## AuCu5Sn4 (P1), neutral Cu vacancy (next to 2 Au, 3 Cu and 5 Sn), 30-atom cell
r2SCAN+SOC results
density of states within about 0.4 eV of the Fermi energy: 0.324 states/eV per atom

## MgBeZnTe<sub>3</sub> (P3m1, No. 156), neutral vacancy on the Te sublattice (VTe) (next to 3 Be and 1 Zn), 24-site supercell
HSE results
computed widest band gap in the vicinity of the Fermi level: 1.849 eV
computed energy gap between occupied and unoccupied states: 1.849 eV

## B1 zinc(II) oxide, Cd on the Zn site (CdZn), 1-in-16 replacement
r²SCAN results
substitution energy: 1.06 eV

## Mg<sub>2</sub>ScGe (P4/mmm, No. 123)
TM results
density of states within about 0.4 eV of the Fermi energy: 0.364 states/eV per atom

## PbSn2ZnSe4 (P2/m)
GGA-PBEsol results
density of states within about 0.4 eV of the Fermi energy: 0.187 states/eV per atom

## Fe5Si (Cmmm)
GGA-PBEsol results
lowest optical phonon frequency at Γ (imaginary shown as negative): 126.2 cm^-1

## Mg3Ga (Pmmn)
r²SCAN results
remark: doubtful
density of states within about 0.4 eV of the Fermi energy: 0.363 states/eV per atom

## TiNb<sub>3</sub>S<sub>8</sub> (P-3m1, No. 164)
r2SCAN+D3(BJ) results
volumetric mass density: 4.205 g/cm3
mean nearest-neighbour (NN) spacing: 2.445 Å
lattice parameter a: 6.743 Å
cell length c: 5.847 Å
mean nearest-neighbour (NN) distance of titanium for a coordination number of 6: 2.429 Å
mean nearest-neighbour (NN) distance of niobium for a coordination number of 6: 2.467 Å

## Ta9Re2Si16 (P1), far pair
HSE results
density of states within about 0.4 eV of the Fermi energy: 0.300 states/eV per atom

## CsRbAg<sub>2</sub>HfSe<sub>4</sub> (P2, No. 3), Bi on the Hf site (BiHf), 1-in-4 replacement
r²SCAN results
substitution energy: 5.19 eV

## Sc<sub>2</sub>SbTe (R3m, No. 160), (11-20) surface, 6.0 Å thick
r²SCAN results
density of states within about 0.2 eV of the Fermi energy: 0.626 states/eV per atom

## Li6CuB4O10 (P1)
r²SCAN results
maximum local spin moment: 0.650 μB

## Br1 Cl5 Pt1 Tl2 (I4mm), neutral V_Br, 36-atom supercell, elemental reference states
GGA-PBEsol results
defect formation energy: 1.57 eV

## Cs<sub>2</sub>SnPbSe<sub>6</sub> (P1, No. 1)
r²SCAN results
heat of formation: -0.73 eV per atom

## pyrite-type GeN<sub>2</sub> (Pa-3, No. 205), B on the N site (BN), 1-in-16 replacement
r²SCAN results
computed widest band gap in the vicinity of the Fermi level: 1.744 eV
computed energy gap between occupied and unoccupied states: 0.000 eV

## SrCuP (P-6m2, No. 187), neutral antisite Cu on the P sublattice (CuP), 24-atom supercell, referenced to the pure elements
AM05 results
remark: doubtful: it includes the strain energy of another functional's geometry
defect formation energy: 3.02 eV